According to LDA, Ta3Nb4 (I4/mmm) (remark: doubtful: it includes the strain energy of another functional's geometry) has an E$_{form}$ of 0.00 eV atom⁻¹.
According to r2SCAN, Al$_5$Sn$_3$ intermetallic (P4/mmm) has an E$_{form}$ of 0.26 eV atom⁻¹.
At the r2SCAN level, In$_3$AlP$_3$As (P3m1) shows an E$_{form}$ of -0.43 eV atom⁻¹.
At the MACE-MPA-0 (machine-learned potential) level, magnesium copper mercury oxide (Mg$_2$CuHg$_3$O$_6$) (C2/m) shows an E$_{form}$ of -1.23 eV atom⁻¹.
At the RPA@r2SCAN level, aluminum ruthenium nickel carbide (AlRuNi$_2$C) (P4/mmm) shows an E$_{form}$ of -0.15 eV atom⁻¹.
According to RPA@PBEsol, Fe$_3$Co intermetallic (Cmmm) (remark: doubtful: it includes the strain energy of another functional's geometry) has an E$_{form}$ of -0.03 eV atom⁻¹.
At the r2SCAN+rVV10 level, Ti$_2$Ta$_2$Ru$_2$Co$_3$Ni$_3$ (R3m) (remark: doubtful: it includes the strain energy of another functional's geometry) shows an E$_{form}$ of -0.19 eV atom⁻¹.
At the r2SCAN level, VCr$_2$Mn$_3$ intermetallic (P4/mmm) (remark: doubtful: a missing or small moment may come from starting with too little spin, or none) shows an E$_{form}$ of 0.23 eV atom⁻¹.